r²SCAN+U predicts that Mn2CrO6 (space group P-31m) has an E_form of -1.85 eV per atom.
r²SCAN+rVV10 predicts that C28H26CuN4O10 (space group P-1) has an E_form of -0.32 eV per atom.
r2SCAN gives Sc6CuTe2 (space group P-62m) an E_form of -0.69 eV per atom.
r²SCAN+rVV10 predicts that Tl3Pu2Br8 (space group C2/m) has an E_form of -1.42 eV per atom.
r2SCAN predicts that RbYF4 (space group Cmcm) has an E_form of -3.94 eV per atom.
r²SCAN+rVV10 predicts that InGa4Sb5 (space group R3m) has an E_form of -0.19 eV per atom.
r2SCAN gives TiVCr (space group Cmcm) an E_form of 0.07 eV per atom.
r2SCAN predicts that AgTaS2 (space group P63/mmc) has an E_form of -0.90 eV per atom.